[hybrid DFT (HSE06)] diamond (C), Be–Sn defect pair (Be_{C}–Sn_{C}), charge -1, spin 1/2, about C3v symmetry, nucleus: C with 3 C at 1.50 to 1.51 Å and 1 Sn at 1.93 Å, 3.3 Å from the atom with the most spin, mean of 3 alike: principal ¹³C hyperfine value (smallest in size) = 11.4 MHz, principal ¹³C hyperfine value (middle in size) = 11.6 MHz, principal ¹³C hyperfine value (largest in size) = 19.6 MHz, core-polarization part of the isotropic ¹³C hyperfine coupling = -2.38 MHz